Computed values

crystal & system & theory & remark & result \\
\hline
amorphous In-Zn-O with In:Zn = 1:5 & Zn atom (bonded to 4 O; 3.99 Å from the defect) (the higher in coupling of 2 such) at interstitial H (charge -1; as H on metal; nearest metals Zn at 1.6 Å, Zn at 1.7 Å, Zn at 2.7 Å, Zn at 2.7 Å and Zn at 2.8 Å) & HSE06 on r²SCAN geometries & such values missed their lab check; a learned potential made the glass; usually not the lowest form at this charge & ⁶⁷Zn NMR quadrupolar coupling parameter C_Q 23.7 MHz \\
the aqueous reaction SiF3(Si(SiH3)3) + H2O2 → SiF3(OSi(SiH3)3) + H2O & undissociated molecules at 1 mol/L in pure water, no explicit solvent & LC-ωPBE-D3(BJ)/SMD//B3LYP-D4 & checked against only a few measurements & ΔrG(25 °C) -487.5 kJ mol⁻¹ \\